At the PBEsol on HSE06 geometries level, a tungsten-for-hafnium substitution (W$_\text{Hf}$) in monoclinic HfO$_2$ (charge -1, spin 3/2, about C1 symmetry, nucleus: Hf with 7 O at 2.02 to 2.26 Å, 3.35 Å from the atom with the most spin) (remark: hardly checked against measurements for such a metal; the isotropic part lacks core polarization) shows an isotropic ¹⁷⁷Hf hyperfine coupling a of 6.07 MHz and an axial ¹⁷⁷Hf hyperfine coupling b (A∥ = a + 2b) of -0.30 MHz.